DFT results

r2SCAN predicts that the (100) surface plane of Y₅AsSb₄ (I4/mmm, no. 139) (t_film = 4.3 Å) has a surface energy of 1.0 J/m2.
BEEF-vdW predicts that the (110) surface plane of TiNb₂Mo₃ (P4/mmm, no. 123) (t_film = 4.5 Å) (remark: doubtful: it includes the strain energy of another functional's geometry) has a surface energy of 2.5 J/m2.
r2SCAN gives the (100) surface plane of LiAgSO₄ (I4̄, no. 82) (t_film = 5.1 Å) a surface energy of 0.4 J/m2.
r²SCAN+SOC gives the (001) surface of Pt4Sn (Imma) (22.0 Å film) (remark: doubtful: it includes the strain energy of another functional's geometry) a surface energy of 1.7 J/m2.
HSE06 predicts that the (100) surface plane of Nb₈Ir (I4/mmm, no. 139) (t_film = 9.7 Å) (remark: doubtful: it includes the strain energy of another functional's geometry) has a surface energy of 3.0 J/m2.
PBEsol gives the (10-10) surface of Sc4IrCu2Zn (R-3m) (5.3 Å film) a surface energy of 1.7 J/m2.
MACE-MPA-0 (machine-learned potential) gives the (101̄0) surface plane of MgLaPt₂Al₂ (P3̄m1, no. 164) (t_film = 11.4 Å) a surface energy of 1.4 J/m2.
HSE06 gives the (101) surface plane of Hf₄MoGe₃ (I4/mcm, no. 140) (t_film = 11.7 Å) (remark: doubtful: it includes the strain energy of another functional's geometry) a surface energy of 2.0 J/m2.
rev-vdW-DF2 predicts that the (100) surface plane of InAl₂As₃ (Pmn2₁, no. 31) (t_film = 4.1 Å) (remark: doubtful: it includes the strain energy of another functional's geometry) has a surface energy of 0.6 J/m2.
PBEsol predicts that the (101̄0) surface plane of MgScGa (P6₃/mmc, no. 194) (t_film = 8.2 Å) has a surface energy of 1.7 J/m2.
r2SCAN gives the (100) surface plane of SrCaTe₄ (P4/nbm, no. 125) (t_film = 10.3 Å) a surface energy of 0.4 J/m2.
HSEsol gives the (100) surface of CsAgCl2 (P4/nmm) (5.0 Å film) (remark: doubtful: it includes the strain energy of another functional's geometry) a surface energy of 0.2 J/m2.
r²SCAN+SOC gives the (100) surface plane of Pd₈SbP₂ (C2/m, no. 12) (t_film = 7.1 Å) (remark: doubtful: it includes the strain energy of another functional's geometry) a surface energy of 1.1 J/m2.
r²SCAN+D3(BJ) predicts that the (10-10) surface of YZrP2 (R-3m) (5.5 Å film) has a surface energy of 2.2 J/m2.
LDA predicts that the (010) surface plane of PdNiTe (Pnma, no. 62) (t_film = 3.7 Å) (remark: doubtful: it includes the strain energy of another functional's geometry) has a surface energy of 1.1 J/m2.
MS-B86bl gives the (101) surface plane of Ti₂Co₂Pd (P4/mbm, no. 127) (t_film = 9.3 Å) (remark: doubtful: it includes the strain energy of another functional's geometry) a surface energy of 2.3 J/m2.
r²SCAN+rVV10 predicts that the (010) surface plane of WInO₄ (Cmmm, no. 65) (t_film = 7.0 Å) has a surface energy of 1.0 J/m2.
PBEsol+SOC predicts that the (110) surface plane of MnFeAs (F4̄3m, no. 216) (t_film = 5.7 Å) (remark: doubtful) has a surface energy of 1.9 J/m2.
PBEsol gives the (110) surface plane of Ti₃InAl₂ (P4/mmm, no. 123) (t_film = 8.1 Å) a surface energy of 1.7 J/m2.
PBEsol gives the (001) surface plane of neptunium dodecaboride (NpB₁₂) (Fm3̄m, no. 225) (t_film = 3.7 Å) a surface energy of 4.0 J/m2.
LDA gives the (001) surface plane of Sc₂TaNbGe₂ (P4̄m2, no. 115) (t_film = 22.1 Å) (remark: doubtful: it includes the strain energy of another functional's geometry) a surface energy of 1.2 J/m2.
HISS predicts that the (100) surface plane of Mg₄AgCu (I422, no. 97) (t_film = 6.5 Å) (remark: doubtful: it includes the strain energy of another functional's geometry) has a surface energy of 1.0 J/m2.
AM05 predicts that the (110) surface plane of Au₂AgAl (P4/mmm, no. 123) (t_film = 4.4 Å) (remark: doubtful: it includes the strain energy of another functional's geometry) has a surface energy of 1.2 J/m2.
r2SCAN gives the (100) surface plane of FePd₂Cu (I4/mmm, no. 139) (t_film = 3.9 Å) a surface energy of 1.8 J/m2.
PBEsol gives the (112̄0) surface plane of SnGe₄S₂Se₃ (R3m, no. 160) (t_film = 7.8 Å) a surface energy of 0.3 J/m2.
PET-OMat-S (machine-learned potential) predicts that the (100) surface plane of NbMo₄ (I4/m, no. 87) (t_film = 10.6 Å) has a surface energy of 3.0 J/m2.
PBEsol predicts that the (110) surface plane of Ti₂Ni₂AlBi (I4̄2d, no. 122) (t_film = 10.3 Å) has a surface energy of 1.9 J/m2.
PBEsol predicts that the (010) surface plane of SrTaF₇ (P2₁/m, no. 11) (t_film = 3.6 Å) has a surface energy of 0.3 J/m2.
PET-OMat-S (machine-learned potential) predicts that the (100) surface plane of La₃PtTe₂ (I4/mmm, no. 139) (t_film = 4.5 Å) has a surface energy of 0.7 J/m2.
PET-OMAD-S (machine-learned potential) gives the (001) surface of Y2PtSi (P21/m) (14.6 Å film) a surface energy of 1.3 J/m2.
r2SCAN gives the (001) surface plane of Sc₃As₂Se (Immm, no. 71) (t_film = 11.5 Å) a surface energy of 1.6 J/m2.
SevenNet-l3i5+D3(BJ) (machine-learned potential) predicts that the (112̄0) surface plane of Sr₂CN₂F₂ (P3̄m1, no. 164) (t_film = 4.0 Å) has a surface energy of 0.6 J/m2.